Calculated properties

[transition-state theory on ωB97M-V//r2SCAN+rVV10] SiO₂ (amorphous, dried, strained exposed Si, 1.4 free OH/nm²), tricarbonyl(trimethylenemethane)ruthenium adsorbed on a full inhibitor layer of aniline (bound by aniline → C6H6N* + H*; 1.4 per nm²), 1.45 nm² supercell (remark: not checked against measurements; one patch of a glass that a learned potential made; the slab has a lower form; with estimated vibrations): Arrhenius activation energy of molecular desorption (250 °C) = 0.59 eV, log10 of the rate constant of molecular desorption in s⁻¹ (150 °C) = 10.5, log10 of the rate constant of molecular desorption in s⁻¹ (250 °C) = 11.8, log10 of the rate constant of molecular desorption in s⁻¹ (350 °C) = 12.7